Crystal; Symmetry; System; Functional; Remark; Electron work function [eV]
Fe3Ni; Immm; (100) facet, film thickness 8.6 Å; mBEEF; -; 3.97
W3CrB4; Imm2; (100) facet, film thickness 7.7 Å; r2SCAN; -; 4.62
SrCaAuZn; Amm2; (010) facet, film thickness 8.6 Å; PBEsol; -; 3.05
Sc4RhInGa2; R-3m; (11-20) facet, film thickness 9.5 Å; optPBE-vdW; -; 3.72
MgLaAu2Zn2; P-3m1; (11-20) facet, film thickness 6.7 Å; r2SCAN; -; 3.94
CaCoNiGe2; I-4m2; (100) facet, film thickness 5.9 Å; HSE06; doubtful; 3.82
ordered Mg0.75Zn0.25Ga; Immm; (100) facet, film thickness 4.5 Å; r2SCAN; -; 3.44
CoPtNi2Al4; P4mm; (110) facet, film thickness 10.2 Å; PBEsol; -; 4.91
CaCu4Zn2; I4/mmm; (101) facet, film thickness 11.7 Å; HSE12s; -; 4.27
CaCo4In6; I-42m; (001) surface, 14.3 Å film; PBEsol; -; 4.30
Sc4HfN5; Immm; (010) surface, 8.9 Å film; GAM; doubtful; 2.41
Ru2Rh2NiAl5; -; (110)-oriented film, around 8 angstroms thick, outermost ruthenium swapped out for platinum; r2SCAN; -; 4.95